Simulation summary

hybrid DFT (HSE06) gives HfZn5Zr4 in P4/mmm, No. 123 a formation enthalpy of -0.3 eV/atom. hybrid DFT (HSE06) predicts that Ca3CoO in Pm-3m, No. 221 (remark: doubtful) has a formation enthalpy of -1.1 eV/atom. DFT (r2SCAN) gives Fe5Pt4Ni4 in I4/m (remark: doubtful: it includes the strain energy of another functional's geometry) a formation enthalpy of -0.2 eV/atom. DFT (r2SCAN) predicts that Mn5Ru in Amm2, No. 38 (remark: doubtful: a missing or small moment may come from starting with too little spin, or none) has a formation enthalpy of 0.4 eV/atom. DFT-PBEsol gives SnSiAs2 in I-42d a formation enthalpy of 0.1 eV/atom. DFT (r2SCAN) gives AgAl2CuNi4 in R-3m, No. 166 (remark: doubtful: it includes the strain energy of another functional's geometry) a formation enthalpy of -0.3 eV/atom. DFT (LDA) gives K2SnHfSe4 in Imma (remark: doubtful: it includes the strain energy of another functional's geometry) a formation enthalpy of -1.2 eV/atom. r²SCAN+rVV10 gives Al6CuNiPt2 in P3m1, No. 156 a formation enthalpy of -0.7 eV/atom. hybrid DFT (HSE06) predicts that Ba4CdMg3 in P4/mmm, No. 123 has a formation enthalpy of -0.1 eV/atom. r²SCAN+rVV10 predicts that CoCu4Ni3 in Cmm2, No. 35 has a formation enthalpy of 0.1 eV/atom. MACE-MPA-0 (machine-learned potential) gives MnRu4Ge3 in I4/mmm a formation enthalpy of -0.3 eV/atom. AM05 predicts that AgCuHf2K2Te6 in Amm2, No. 38 (remark: doubtful: it includes the strain energy of another functional's geometry) has a formation enthalpy of -0.7 eV/atom.